crystal; system; method; remark; result
B3 AlAs; Si-Si pair (Si_{Al}–Si_{Al}), defect charge of 0; r2SCAN; "such values missed their lab check, which had only other elements; one k-point can split like atoms by about 0.3 eV"; "Al 2p ΔBE (initial state, defective minus perfect crystal, 2-atom average at 3.4 Å from the defect center) 0.15 eV; initial-state chemical shift of the aluminum 2p binding energy for one atom 3.7 Å from the centre of the defect, referenced to the perfect lattice -0.10 eV; Al 2p ΔBE (initial state, defective minus perfect crystal, 2-atom average at 4.4 Å from the defect center) -0.14 eV; initial-state chemical shift of the aluminum 2p binding energy for one atom 4.9 Å from the centre of the defect, referenced to the perfect lattice -0.13 eV"
w-AlN; Sc-N pair (Sc_{Al}–Nᵢ), defect charge of -3; r2SCAN; such values missed their lab check, which had only other elements; "Al 2p ΔBE (initial state, defective minus perfect crystal, 2-atom average at 2.2 Å from the defect center) -1.70 eV; Al 2p ΔBE (initial state, defective minus perfect crystal, 2-atom average at 2.3 Å from the defect center) -1.64 eV; initial-state chemical shift of the aluminum 2p binding energy for one atom 3.0 Å from the centre of the defect, referenced to the perfect lattice -1.65 eV; initial-state chemical shift of the aluminum 2p binding energy for one atom 3.3 Å from the centre of the defect, referenced to the perfect lattice -1.39 eV; Al 2p binding energy shift from the defect-free crystal in the initial-state approximation, for one atom 3.5 Å from the defect centre (lower value of 2 site types at this distance) -2.01 eV; Al 2p BE(defective) − BE(pristine), initial state only, single atom, higher-valued of 2 kinds of site at 3.5 Å from the defect centre -1.95 eV"
alpha-Al₂O₃; F-Y pair (F_{O}–Y_{Al}), defect charge of +1; r2SCAN; such values missed their lab check, which had only other elements; "initial-state chemical shift of the aluminum 2p binding energy for one atom 2.3 Å from the centre of the defect, referenced to the perfect lattice 0.70 eV; initial-state chemical shift of the aluminum 2p binding energy for one atom 2.4 Å from the centre of the defect, referenced to the perfect lattice 0.58 eV; initial-state chemical shift of the aluminum 2p binding energy for one atom 2.8 Å from the centre of the defect, referenced to the perfect lattice 0.74 eV"